Simulation summary

| Formula | Space group | Case | Functional | IP [eV] |
|---|---|---|---|---|
| Zn2SiO4 | R-3, rhombohedral | (21-31) surface | DFT (r2SCAN) | 6.68 |
| ordered Sr0.5Ca0.5S | R-3m, rhombohedral | (10-14) surface | DFT (r2SCAN) | 4.88 |
| HfTeO5 | C2/c, monoclinic | (11-2) surface | DFT (r2SCAN) | 7.22 |
| ordered RbBr0.5Cl2.5 | R-3m, rhombohedral | (11-20) surface | r2SCAN+rVV10 | 6.69 |